PtRuW (P4/nmm) / DFT (PBEsol) / lowest optical phonon frequency at Γ (imaginary shown as negative): 52.53 1/cm
K3O8Ta (I-42m) / DFT (PBEsol) / lowest optical phonon frequency at Γ (imaginary shown as negative): 28.05 1/cm
Ag8Re (I4/mmm) / DFT (PBEsol) / lowest optical phonon frequency at Γ (imaginary shown as negative): 89.02 1/cm
stannic sulfide (SnS2) (R-3m) / PET-MAD-S 1.6+D3(BJ) (machine-learned potential) / lowest optical phonon frequency at Γ (imaginary shown as negative): 24.25 1/cm
C49 TiSi2 (Cmcm), +3% uniaxial strain along [001] / DFT (PBEsol) / lowest optical phonon frequency at Γ (imaginary shown as negative): 193.1 1/cm
CoRu5Ta2 (I4/mmm), at a pressure of 6 GPa / hybrid DFT (HSE06) / lowest optical phonon frequency at Γ (imaginary shown as negative): 74.95 1/cm
tetragonal CHN, at a pressure of 6 GPa / PET-OMAD-S+D3(BJ) (machine-learned potential) / lowest optical phonon frequency at Γ (imaginary shown as negative): 314.3 1/cm
Al2GaP3 (I-4m2), -1% biaxial strain parallel to (001) / DFT (r2SCAN) / lowest optical phonon frequency at Γ (imaginary shown as negative): 108.8 1/cm / average lattice thermal conductivity at 300 K: 48.88 W/m-K / κph(300 K) perpendicular to the c axis: 54.55 W/m-K / mean phonon thermal conductivity κph at 300 K, excluding phonon-isotope scattering: 50.05 W/m-K
SiO2 (P6322), +0.8% uniaxial strain along [0001] / DFT (r2SCAN) / lowest optical phonon frequency at Γ (imaginary shown as negative): 12.87 1/cm
Cl3Si (R-3), at a pressure of 4 GPa / HSE06+D3 / lowest optical phonon frequency at Γ (imaginary shown as negative): 50.01 1/cm
BaN2Zr (P4/nmm), at a pressure of 16 GPa / DFT (PBEsol) / lowest optical phonon frequency at Γ (imaginary shown as negative): 82.21 1/cm
BiH6Li (P312) / DFT (r2SCAN) / lowest optical phonon frequency at Γ (imaginary shown as negative): 211.0 1/cm
AlLaS6Sb2 (R3m) / rVV10 / lowest optical phonon frequency at Γ (imaginary shown as negative): -62.79 1/cm
Au2Ni3Y (P6/mmm) / DFT (PBEsol) / lowest optical phonon frequency at Γ (imaginary shown as negative): -33.40 1/cm
Y2Se3 (P-3m1) / DFT (LDA) / lowest optical phonon frequency at Γ (imaginary shown as negative): 79.25 1/cm
ordered Mg0.5Hg0.5Te (P-4m2), +1% biaxial strain parallel to (001) / vdW-DF-cx / lowest optical phonon frequency at Γ (imaginary shown as negative): 24.93 1/cm
zinc blende magnesium selenide (F-43m), +0.75% biaxial strain parallel to (111) / PBEsol+D3 / lowest optical phonon frequency at Γ (imaginary shown as negative): 284.4 1/cm
WC-type zirconium monosulfide (P-6m2) / DFT (PBEsol) / lowest optical phonon frequency at Γ (imaginary shown as negative): 317.4 1/cm
AgCuGeS4Zn (I-4), shear strain of +2.25% between the [110] and [001] directions / hybrid DFT (HSE06) / lowest optical phonon frequency at Γ (imaginary shown as negative): 61.28 1/cm
IrO2 (P42/mnm), +3.38% shear strain between [100] and [001] / DFT (PBEsol) / lowest optical phonon frequency at Γ (imaginary shown as negative): 176.7 1/cm
ordered Mg0.75Zn0.25Te (P-43m), +1.5% biaxial strain parallel to (111) / DFT (r2SCAN) / lowest optical phonon frequency at Γ (imaginary shown as negative): 59.67 1/cm / average ε∞: 5.572 / directionally averaged long-wavelength refractive index: 2.361 / double refraction (ne − no): -0.012
HfPd2 (Immm), at the lattice parameters of TaPd2 / PET-OMAD-S (machine-learned potential) / lowest optical phonon frequency at Γ (imaginary shown as negative): 115.0 1/cm
tricopper nitride (Cu3N) (Pm-3m) / hybrid DFT (HSE06) / lowest optical phonon frequency at Γ (imaginary shown as negative): 106.0 1/cm
CuPPtS2 (Cmc2_1) / DFT (PBEsol) / lowest optical phonon frequency at Γ (imaginary shown as negative): 88.32 1/cm
As4CoNiW2 (P-3m1), at the lattice parameters of CoNiW2P4 / SevenNet-l3i5 (machine-learned potential) / lowest optical phonon frequency at Γ (imaginary shown as negative): 90.97 1/cm
CrFeMn2Ta2 (C2/m) / PET-OMat-S (machine-learned potential) / lowest optical phonon frequency at Γ (imaginary shown as negative): 123.7 1/cm
MoNi (P4/nmm), at the lattice parameters of TaNi / DFT (PBEsol) / lowest optical phonon frequency at Γ (imaginary shown as negative): -124.4 1/cm
F6Na3Zn (C2/m) / DFT (PBEsol) / lowest optical phonon frequency at Γ (imaginary shown as negative): 57.46 1/cm
fluorite-type platinum dialuminide (Fm-3m), under uniaxial strain of -1.2% in the [111] direction / DFT (r2SCAN) / lowest optical phonon frequency at Γ (imaginary shown as negative): 238.1 1/cm
mercury(II) sulfide (HgS) (R3m) / DFT (PBEsol) / lowest optical phonon frequency at Γ (imaginary shown as negative): 20.19 1/cm / average lattice thermal conductivity at 300 K: 1.599 W/m-K / κph(300 K) perpendicular to the c axis: 1.614 W/m-K / mean phonon thermal conductivity κph at 300 K, excluding phonon-isotope scattering: 1.603 W/m-K
AgBaLa2 (P4mm) / PET-MAD-S 1.6 (machine-learned potential) / lowest optical phonon frequency at Γ (imaginary shown as negative): 45.82 1/cm
MnPbPd2 (Fm-3m) / hybrid DFT (HSE06) / lowest optical phonon frequency at Γ (imaginary shown as negative): 86.24 1/cm